Crystal	Space group	System	Method	Remark	Result
a-In-Zn-O (cation ratio In:Zn = 1:1)	-	Zn atom (bonded to 4 O at 1.88 to 2.07 Å), quenched structure 6, no defects	r2SCAN with semicore states	such values missed their lab check; a learned potential made the glass	quadrupole coupling C_Q of ⁶⁷Zn -31.2 MHz
O-vacancy center near the dielectric/semiconductor interface of HfO$_2$/SiO$_2$/s-Si$_{0.75}$Ge$_{0.25}$(001) (strained to Si)	-	2.6 Å into the amorphous SiO2 from interface 1, the upper (001) face of Si0.75Ge0.25 against SiO2, total charge 0, reaction: among the atoms of Si-Si + a free H atom, a step that breaks Si-H and forms Si-Si and Si-H	LC-ωPBE	one path at one site in one model; not checked against measurements	energy of the final state relative to the neutral site alone and a free H atom -2.68 eV
α-cristobalite SiO2(101) with 4.9 single silanols per nm²	-	C atom (in a molecule with no bond to the surface; bonded to N and 3 C; one of 2 alike) of intact adsorbed Mo(NtBu)2(NMe2)2, coverage 0.61 per nm²	HSE06 ΔSCF on r2SCAN+rVV10 geometries	not checked against measurements	core-level C 1s binding-energy shift (relative to C bonded to N and 3 C in gaseous Mo(NtBu)2(NMe2)2) 0.54 eV
atomic oxygen adsorbed on the scandium-terminated (010) surface of ScSi	-	axes c < a < b, the most weakly bound atom of an adsorbed layer of 5.2 O atoms/nm² (3 per cell), with the others left on the surface, most stable site	rev-vdW-DF2	-	height of O above the clean surface's top atoms 1.71 Å; distance from O to the nearest Sc 1.92 Å; distance from O to the nearest other O of the layer 3.26 Å; Bader charge of O -1.17 e
rutile SnO$_2$(110), hydroxylated with 4.7 terminal OH/nm² and 4.7 bridging OH/nm²	-	reaction O-InEt2* + H2O → O-InEt(OH)* + C2H6 (co-reactant's ligand exchange; following O-H* + InEt3 → O-InEt2* + C2H6; the grafted In is bonded to one O and one OH of the surface), 1.29 nm² slab cell	RPBE//r2SCAN+rVV10	not checked against measurements; sensitive to the slab's thickness	adsorption energy before reaction (negative if bound) -0.38 eV; reaction energy (from the separated reactants to the separated products) -1.12 eV; reaction energy (from the separated reactants to the adsorbed products, before desorption) -0.90 eV; desorption energy of the gaseous product -0.22 eV
otherwise H-covered Si(001)-2×1	-	reaction F* + H* → HF(g) (recombinative desorption) at facing atoms of two dimer rows (Si-F and Si-H), 2.36 nm² cell	rev-vdW-DF2//r2SCAN+rVV10	not checked against measurements	reaction energy (to the separated products) 3.28 eV; reaction energy (to the adsorbed products, before desorption) 2.97 eV; desorption energy of the gaseous product 0.31 eV
β-phase Si$_3$N$_4$(0001), clean and reconstructed	-	one impact of a neutral 50 eV Ar atom, incident along the normal, aimed at a point 0.1 Å from the middle of the widest gap between the top atoms, trajectory axis 0.24 Å from N sitting 1.7 Å below the top and 1.54 Å from Si sitting 1.9 Å below the top, slab temperature 0 K, depth below the host's uppermost atom (above it counts as negative)	r2SCAN molecular dynamics	the slab is thin for this impact; one trajectory, not a mean	depth of the projectile (at 0.8 fs) -1.67 Å; depth of the projectile (at 5 fs) -1.02 Å; depth of the projectile (at 9.2 fs) -0.37 Å; depth of the projectile (at 13.7 fs) 0.27 Å; depth of the projectile (at 19.3 fs) 0.90 Å; depth of the projectile (at 27.8 fs) 1.55 Å
hafnium zirconate (HfZrO$_4$)	P$\bar{1}$	Co on the Hf site, chemically ordered alloy	HSE06	less sure for a partly filled d or f shell; the carriers may be the host's own; a charge may not be stable; the host's gap may be too narrow; this method missed its lab check	transition level above valence band (+3/+2) 0.47 eV; transition level below conduction band (+3/+2) 4.98 eV
unsaturated bond on a Ga atom bonded to three N atoms, close to the interface of SiO$_2$ on the polar faces of GaN	-	0.7 Å into the GaN from interface 1, the Ga face, (0001), of GaN against SiO2, total charge 0, reaction: Ga• + HCl → Ga-Cl + H	RPBE	one path at one site in one model; the released atom ends up bonded, not free; an end point may not be fully relaxed; the climb out of an intermediate well exceeds this barrier; more than one step, with one saddle converged; not checked against measurements	reverse barrier 0.05 eV
AlN(10$\bar{1}$0) surface with each top-layer Al capped by one OH and each top-layer N by one H	-	band of the N-H stretch of weakly hydrogen-bonded NH bonded to three Al (the lower in wavenumber of 2 such; one mode per cell) at the reacting site after the step O-H* + MoO2Cl2 → O-MoO2Cl* + HCl, lateral cell size 0.9 nm²	r2SCAN+rVV10	the product may have lower forms	mean length of the stretching bonds 1.028 Å; Cartesian force constant between the bond's two atoms (along the bond) 36.8 eV/Å²; hydrogen-bond length from H to O 2.29 Å
amorphous Al$_2$O$_3$ surface at a coverage of 7.2 F atoms per nm²	-	surface Al atom (bonded to F and 4 O, and to I of the adsorbate; 1.9 Å below the adsorbate-free surface's top heavy atom) beside intact adsorbed SiH2I2, at a coverage of 0.90/nm²	HSE06 ΔSCF on r2SCAN+rVV10 geometries	its lab check passed, but had no case like this; one small patch, and a learned potential made the glass; the surface is metastable, as it has a lower form; its calibration, in a metal, may not carry over	core-level Al 2p3/2 binding energy (from the vacuum level of the adsorbate-free surface, calibrated to one measured line) 81.79 eV
clean Ir(111) surface	-	band of the C-H stretch of CH3 bonded to N (the higher in wavenumber of 2 such; 2 modes per cell) at the reacting site before the step SiMe3* → SiMe2* + Me* (earlier: SiMe3(NMe2) dissociates at its bond to NMe2), lateral cell size 1.0 nm²	r2SCAN+rVV10	such values missed their lab check in r2SCAN+rVV10	harmonic wavenumber (intensity-weighted mean) 3012 cm-1; anharmonic wavenumber (Morse estimate) 2847 cm-1; harmonic wavenumber with D in place of H 2206 cm-1
aminated monoclinic HfO2(001), with 3.8 bridging NH2 and 3.8 bridging OH per nm², then modified (NH2 replaced by Cl: 0.9 per nm²)	-	recoil ejection of HfCl from the surface, 17.14 eV kick of the HfCl group as a whole away from the surface along its normal, attached through 5 Hf-O bonds, Hf 2.54 Å below the topmost atom, 1.06 nm² cell at 0 K, one trajectory, fragment = kicked atoms with any co-departing ligands, minus dropped ones	r2SCAN molecular dynamics	may be off, as the trajectory didn't conserve energy well	kinetic energy of the departing fragment along the normal (at 281.8 fs) 2.65 eV; kinetic energy of the departing fragment along the normal (at 314.8 fs) 2.43 eV; kinetic energy of the departing fragment along the normal (at 347.8 fs) 2.33 eV
polar Pca2₁ phase of HfO$_2$ with 6.25 cat.% La and compensating vacancies on 1.56% of O sites	-	epitaxial constraint: polar phase (001), biaxial strain +3%, orientation of lowest energy for this phase, 1 SQS, Hf$_{30}$La$_2$O$_{63}$	r2SCAN+rVV10	-	volume per cation site 34.95 Å³; mean in-plane stress (positive if tensile) 7.4 GPa
anatase titanium(IV) oxide	-	Bi on the Ti site, spin state with total moment 0 μB for defect charge +1 and 1 μB for defect charge 0	HISS	one charge is never the lowest (negative U); this method missed its lab check	transition level above valence band (+1/0) 3.62 eV; transition level below conduction band (+1/0) 0.85 eV
amorphous InGaZnO_x (In/Ga/Zn molar ratio 3/1/1)	-	O atom (bonded to 3 In and 1 Zn; 3.06 Å from the defect) at an O vacancy holding two H (charge 0; as two H on metals; the missing O was bonded to 2 In and 1 Ga; nearest metals In at 1.8 Å, Ga at 2.0 Å, In at 2.9 Å, Zn at 3.1 Å and In at 3.3 Å)	r²SCAN	not checked against measurements; a learned potential made the glass; includes a lasting rearrangement of the glass; with the core hole its sign may differ	initial-state O 1s binding-energy shift (relative to its element's mean in the defect-free film) 0.25 eV; initial-state O 1s binding-energy shift (relative to the same atom without the defect) 0.30 eV